Calculated properties

r2SCAN molecular dynamics predicts that a recoiling As atom in aluminium arsenide (AlAs) (F-43m, #216) (144-atom simulation box at 0 K, 4 bonded Al neighbours, knock-on along [1 0.08 0.09] at 55° to the direction towards one of them, Al atom 4.5 Å forward along the recoil axis and 1.5 Å off it) (remark: not checked against measurements; from the kinematics of one head-on collision with a free atom) has a minimum incident Xe ion energy to transfer the threshold displacement energy (any surviving defect) of 14.8 eV and a threshold electron energy for any lasting knock-on damage of 349 keV.
r2SCAN molecular dynamics gives a recoiling S atom in molybdenum(IV) sulfide (MoS2) (2H, 3-fold Mo-coordinated PKA, 150 atoms, T = 0 K, r2SCAN+rVV10 lattice constants, PKA direction [0.7 0.3 -1 0.48] at 31° to a bond, impact parameter 0.8 Å on the S atom 4.4 Å ahead) (remark: not checked against measurements; from the kinematics of one head-on collision with a free atom) a minimum incident Xe ion energy to transfer the threshold displacement energy (any surviving defect) of 77.8 eV and a threshold electron energy for any lasting knock-on damage of 486 keV.